BaF2(111) surface, ligand transfer F* + BCl3 → Cl* + BFCl2, which hands Cl to a top Ba atom (originally bonded to 7 F), 1.48 nm² supercell; r²SCAN+rVV10 (remark: the saddle may be that of another motion); chlorine-barium distance in the transition-state geometry, for the bond that forms 3.11 angstrom; boron-fluorine distance in the transition-state geometry, for the bond that forms 1.33 angstrom; r(B-Cl) at the TS, bond broken 2.67 angstrom; F–Ba separation at the saddle point (shortest of 3 bonds broken in the reaction) 3.18 angstrom; length of the longest of 3 scissile F-Ba bonds in the transition-state geometry 5.89 angstrom; lower bound on ν‡, the imaginary frequency at the saddle point 24 cm⁻¹